Cl6NiPb2 (P2_1/c) was studied in r2SCAN+U+rVV10, where its mean Pb Bader volume equals 22.5 Å³, its mean Ni Bader volume equals 10.0 Å³ and its mean Cl Bader volume equals 27.0 Å³.
Within r2SCAN+rVV10, O5Pb3Te (Cmc2_1) is found to have an effective mass of electrons in the layer plane of 1.3 m₀, an electron DOS mass m_de of 2.0 m₀, an effective DOS N_c (T = 300 K) of 6.9e+19 cm⁻³, an energy distance from the lowest conduction band to the next of 0.40 eV, a hole mass of 3.2 m₀ and an in-plane effective mass of holes of 5.0 m₀.
Within r2SCAN+rVV10, AsIMgSr (R-3m) is found to have a calculated E_g^dir of 2.66 eV and a calculated SOC-corrected band gap of 2.02 eV.
Within DFT-HSE06, FeO7RuY2 (Imma) is found to have a max. abs. magnetic moment per Fe atom (within atomic spheres) of 4.01 Bohr magnetons, a max. abs. magnetic moment per Ru atom (within atomic spheres) of 1.63 Bohr magnetons and a max. abs. magnetic moment per O atom (within atomic spheres) of 0.20 Bohr magnetons.
Al3Au5La2 (Ibam) was studied in DFT-r2SCAN, where its minimum gold–aluminum bond distance d_min equals 2.51 Å and its minimum lanthanum–gold bond distance d_min equals 3.15 Å.
Within DFT-r2SCAN, Ca5YbO6 (C2/m) is found to have a cell volume per atom of 13.8 Å^3/atom.
Within r2SCAN+rVV10, K3MnTe6Zr2 (C2/m) is found to have a cell volume per atom of 31.7 Å^3/atom.
Within r2SCAN+rVV10, Br2Cl3Pu2 (C2/m) is found to have a net spin moment of 1.57 μB/atom.
Co3(PO4)2·8H2O (C2/m) was studied in r2SCAN+U+rVV10, where its magnetization equals 0.12 T.
Within DFT-r2SCAN, AuNb2Rh (P4/mmm) is found to have a Fermi-level DOS including spin-orbit effects of 0.79 per eV per atom.
GaYZn2 (Amm2) was studied in DFT-r2SCAN, where its avg. Bader charge (Y) equals 1.59 e, its avg. Bader charge (Zn) equals -0.46 e and its avg. Bader charge (Ga) equals -0.66 e.
IrZr4 (I4/m) was studied in DFT-r2SCAN, where its avg. Bader charge (Zr) equals 0.58 e and its avg. Bader charge (Ir) equals -2.31 e.
CN2Ta6 (P-31m) was studied in DFT-r2SCAN, where its ε_1 at 633 nm equals 6.6 and its ε″(633 nm) equals 23.
AlCaSi (I4_1md) was studied in DFT-r2SCAN, where its cell volume per atom equals 22.0 Å^3/atom.
RuScZn (Imma) was studied in DFT-r2SCAN, where its EFG tensor eigenvalue V_zz for Sc equals -1.29 ×10²¹ V/m², its quadrupole asymmetry parameter for scandium equals 0.36, its absolute value of the nuclear quadrupole coupling constant of scandium equals 6.84 MHz, its highest ν_NQR(Sc) equals 1.45 MHz, its EFG tensor eigenvalue V_zz for Ru equals -6.49 ×10²¹ V/m² and its quadrupole asymmetry parameter for ruthenium equals 0.10.
Within DFT-r2SCAN, Al2Au3PdZr2 (P3m1) is found to have a Zr 4d orbital occupancy per atom of 3.0, a DOS-weighted average of E − E_F over occupied Zr 4d states of -2.68 eV, a Pd 4d orbital occupancy per atom of 9.2, a DOS-weighted average of E − E_F over occupied Pd 4d states of -3.91 eV, an Au 5d orbital occupancy per atom of 9.5 and a DOS-weighted average of E − E_F over occupied Au 5d states of -5.78 eV.
Within DFT-r2SCAN, Ge2RuSc2 (P4/mbm) (remark: elastically unstable) is found to have a mass density of 6.48 g/cm3.
AcGeRbSe4 (P2_1/m) was studied in r2SCAN+rVV10, where its Rb 4p orbital occupancy per atom equals 6.0, its rubidium 4p band centre (filled states only, valence band top at zero) equals -10.52 eV, its Ac 6d orbital occupancy per atom equals 1.7, its Ac 5f orbital occupancy per atom equals 0.4, its actinium 5f band centre (filled states only, valence band top at zero) equals -1.92 eV and its Ge 4s orbital occupancy per atom equals 1.2.
Within DFT-r2SCAN, La3P8Ru8Y (P4/mmm) is found to have an unscreened Drude plasma energy of 3.77 eV, a minimum Drude plasma frequency over polarization directions of 3.68 eV, an energy of the lowest-lying plasmon of 17.16 eV, a solar absorptance α_s (opaque) of 50 %, a visible light transmission (VLT) through a 10 nm film of 30 % and a spectral width of the indefinite-permittivity range of 0.00 eV.
NpRb2S4 (I4/mmm) was studied in r2SCAN+rVV10, where its minimum neptunium–sulfur bond distance d_min equals 2.44 Å and its minimum rubidium–sulfur bond distance d_min equals 3.34 Å.
Within DFT-r2SCAN, AgZn (I4_1/amd) is found to have a single-crystal elastic constant C11 of 119 GPa, a single-crystal elastic constant C12 of 115 GPa, a single-crystal elastic constant C13 of 84.6 GPa, a single-crystal elastic constant C33 of 142 GPa, a single-crystal elastic constant C44 of 46.0 GPa and a single-crystal elastic constant C66 of 70.9 GPa.
Within DFT-r2SCAN, GaMn2Ni9 (P4/mmm) (remark: metallic, and in good metals electrons carry most of the heat) is found to have a K/G of 2.02, a compressional wave velocity of 6.02 km/s, a transverse wave speed c_T of 3.29 km/s, a Debye-averaged speed of sound of 3.67 km/s, a Debye temperature θ_D of 489 K and a κ_ph,min of 1.4 W m-1 K-1.
Within DFT-r2SCAN, GeMnNi6 (P4/mmm) is found to have a Ge 4p orbital occupancy per atom of 3.2 and a DOS-weighted average of E − E_F over occupied Ge 4p states of -4.99 eV.
Within DFT-r2SCAN, Ba2H6O6Pd (P2_1/c) is found to have a hole mass 4° off the a-axis of 20 m₀, an effective mass of holes in the b direction of 29 m₀ and a hole effective mass at 4° from the normal to the ab plane of 39 m₀.